Calculated properties

When an O atom (bonded to 3 Ga; 2.44 Å from the defect) at interstitial H (charge -1; as a hydroxyl; nearest metals Ga at 2.4 Å, Ga at 2.5 Å, Ga at 2.6 Å, Ga at 2.6 Å and Ga at 2.9 Å) in amorphous Ga2O3 is calculated with r2SCAN meta-GGA (remark: not checked against measurements; a learned potential made the glass; metals trap two of the electrons; includes a lasting rearrangement of the glass; without the cell's charged background, about 0.2 eV higher per unit of positive charge; with the core hole its sign may differ), the initial-state ΔBE(O 1s) vs. the O mean in the defect-free film is -0.04 eV and the initial-state O 1s core-level binding energy shift relative to the same atom in the defect-free structure is -0.54 eV.

We ran r2SCAN meta-GGA on AlSb (F-43m) with Se on 6.25% of the Sb sites (1.1×10²¹ cm⁻³) (periodic array of neutral dopants, at the undoped r2SCAN+rVV10 lattice, no spin-orbit coupling) (remark: the same calculation in HSE06 missed its lab check; the mass is rough, as the band is strongly mixed; the sampled k-points may miss some valleys) and found that its electron Drude effective mass is 0.450 m₀ and its plasma energy Ep without background dielectric screening is 1.81 eV.

When Ni on Hf's site in monoclinic HfO2 (P21/c) (charge -2, 2 unpaired electrons, no free-carrier scattering, 1e20 defects/cm³) is calculated with r2SCAN + T-matrix and Boltzmann transport (remark: this method missed its lab check on dopants that give free carriers; leaves out scattering by the defect's spin or reorientation; the host's anharmonic force constants fit less well than usual), the average phonon-defect scattering rate at 1.5 THz due to the mass difference only is 0.48 ns⁻¹, the average phonon-defect scattering rate at 2 THz due to the mass difference only is 1.5 ns⁻¹, the average phonon-defect scattering rate at 3 THz due to the mass difference only is 9.6 ns⁻¹, the average phonon-defect scattering rate at 4 THz due to the mass difference only is 33 ns⁻¹, the average phonon-defect scattering rate at 6 THz due to the mass difference only is 47 ns⁻¹ and the average phonon-defect scattering rate at 8 THz due to the mass difference only is 34 ns⁻¹.

When the reaction Mo(Cp)* → Mo* + (Cp)* on Mo/Si-terminated tetragonal MoSi2(110) is calculated with RPBE//rev-vdW-DF2 (remark: DFT didn't follow the whole path), the barrier height from the adsorbed reactant to the transition state is 2.66 eV.

We ran r2SCAN meta-GGA on an extra strontium atom in porous organosilicate glass (SiCOH) with a 2:3 methyl-to-Si ratio (q = 0, average of the lowest-energy sites of the cells) (remark: not checked against measurements; the glass is a bond-switching model) and found that its E_sol (ref. bulk Sr) is 0.07 eV and its incorporation energy relative to an isolated Sr atom is -1.75 eV.

We ran LAK ΔSCF on r2SCAN geometries on an O atom (neighbours Ga at 1.84 Å (which has 4 O), In at 2.02 Å (6 O), In at 2.10 Å (6 O); 2.98 Å from the defect) at an O vacancy (charge 0; the missing O was bonded to 2 Ga and 1 Zn; nearest metals Ga at 1.5 Å, Ga at 1.7 Å, Zn at 2.1 Å, Ga at 3.2 Å and In at 3.5 Å) in amorphous In-Ga-Zn oxide (In:Ga:Zn = 10:1:1) (remark: not checked against measurements; a learned potential made the glass; it may ionize in a larger cell) and found that its O 1s core-level binding energy shift relative to the O average in the defect-free film is -0.37 eV.

We ran r2SCAN on HSE06 geometries on the C–Ga complex (C_Al–Ga_Al) in alpha-Al2O3 (charge +2, spin 1/2, about C1 symmetry, nucleus: Al with 6 O at 1.83 to 1.97 Å, 1.86 Å from the atom with the most spin) and found that its e²qQ/h of ²⁷Al is -2.31 MHz and its ∫(ρ↑ − ρ↓) dV over the atom's Voronoi cell is -0.008 electrons.

We ran r2SCAN ΔSCF on r2SCAN+rVV10 geometries on an F atom (in F4W; bonded to W; one of 4 alike) of reacted WF6 (split into F4W (on N) and 2 × F (on Si)) on bare β-Si3N4(10-10) (coverage 0.76 per nm²) (remark: its lab check passed, but had no case like this; other products may be lower; less sure, as electrons probably drifted into a level that the hole pulls down) and found that its F 1s binding energy (referenced to the vacuum level of the adsorbate-free surface, calibrated to one measured line) is 690.66 eV.

When a Ga atom (bonded to 3 O at 1.93 to 2.13 Å; 1.5 Å from the defect's centre; 3.8 Å into the β-Ga2O3 from the interface) at an O vacancy (charge 0; 3.1 Å into the β-Ga2O3 from the interface) in a stack of a-Al2O3/β-Ga2O3(-201) is calculated with r2SCAN ΔSCF on HSE06 geometries (remark: atoms' shifts narrowly missed their lab check; one small model of the interface; the glass has partly ordered), the core-level Ga 2p binding-energy shift relative to the mean line inside the β-Ga2O3 without the defect is -1.00 eV.

When a free-standing 0.64 nm thick (111) film of TaC (Fm-3m) (5 atomic layers, both faces Ta-terminated) is calculated with RPBE on rescaled r2SCAN geometries (remark: not checked against measurements), the excess energy with respect to bulk at 0 K with metallic tantalum as the reference for surplus atoms is 0.428 eV per atom and the E_excess/A_nominal at 0 K (surplus atoms vs. metallic Ta) is 1.96 J/m².

When Ag3Sn (Pmmn, no. 59) (D0ₐ-type (b < c < a), uniaxial tensile stress along [001]) is calculated with r2SCAN meta-GGA (remark: past the first instability in r2SCAN), the ρv² of the slowest elastic wave at 17.5% elongation is -1.2 GPa.

We ran HISS + one-dimensional multiphonon theory with HSE06 coupling on a Mn atom occupying an Al lattice site in wurtzite AlN (M_tot = 4 μ_B at q = 0, M_tot = 5 μ_B at q = -1) (remark: from an extrapolated curve; other routes probably dominate; such values missed their lab check badly, and real capture can be far faster) and found that its hole trapping cross-section at 300 K, direct multiphonon mechanism, trap charge -1 before capture is 3.6e-19 cm².

When an O atom (neighbours In at 2.05 Å (which has 4 O), In at 2.15 Å (5 O), In at 2.27 Å (5 O); 2.35 Å from the defect) at an O vacancy (charge +2; the missing O was bonded to 2 In and 2 Zn; nearest metals Zn at 2.2 Å, In at 2.5 Å, Zn at 2.6 Å, In at 2.6 Å and Zn at 3.3 Å) in amorphous ternary oxide containing indium and zinc in a mole ratio of 1 to 2 is calculated with LAK on r2SCAN geometries (remark: such values missed their lab check; a learned potential made the glass), the ¹⁷O quadrupolar coupling constant C_Q is 5.13 MHz and the electric-field-gradient (EFG) asymmetry η is 0.11.

When the reaction O-H* + O-La(OH)2* → (O)2La(OH)* + H2O (condensation; following O-H* + LaCp3 → O-La(C5H5)2* + CpH and then O-La(C5H5)2* + H2O → O-La(C5H5)(OH)* + CpH and then O-La(C5H5)(OH)* + H2O → O-La(OH)2* + CpH; the grafted La is bonded to two O and three OH of the surface) on amorphous SiO2 with 4.1 OH per nm² (1.45 nm² cell) is calculated with r2SCAN+rVV10 (remark: one patch of a glass that a learned potential made; the initial surface has a lower form), the slab HOMO energy vs. vacuum before reaction is -7.19 eV and the E_LUMO − E_vac of the slab before reaction is -1.73 eV.

When InAlP2 (P-4m2) with C on 6.25% of the Al sites (6.8×10²⁰ cm⁻³) (ordered alloy, periodic array of neutral dopants, at the undoped r2SCAN lattice, site symmetry m, no spin-orbit coupling) is calculated with TASK on r2SCAN geometries (remark: not checked against measurements; another form is close in energy, and other methods may prefer it), the calculated average energy of the lowest majority-spin dopant band in the gap above the VB edge is 0.46 eV, the calculated E_min(IB, majority spin) − E_VBM for the lowest in-gap impurity band is 0.34 eV, the calculated upper edge of the lowest majority-spin in-gap impurity band above the VBM is 0.55 eV, the occupation of the lowest in-gap majority-spin impurity band is 100 %, the localization on C of the lowest majority-spin impurity band in the gap is 32 % and the weight on atoms neighboring C of the lowest majority-spin impurity band in the band gap is 26 %.

When the hydrolysis of the Si-Si bond in Si(OH)3-SiH2F (a cluster model of silicon) in aqueous solution (+3 explicit H2O, pure H2O, associative) is calculated with DLPNO-CCSD(T)/CBS//B3LYP-D4 plus ωB97M-V/SMD solvation (remark: this method missed its lab check), the ΔG‡(25 °C, largest rise from reactants or any earlier minimum) is 114.2 kJ mol⁻¹ and the decadic logarithm of the Eyring–Polanyi rate per bond in s⁻¹ at 25 °C in neat water is -7.2.